DFT results

Compound  Method  Shortest distance across [Å]  Interface dipole [eV]
V3Sn(110)/CuInSe2(110)  r²SCAN+rVV10  2.39  -1.21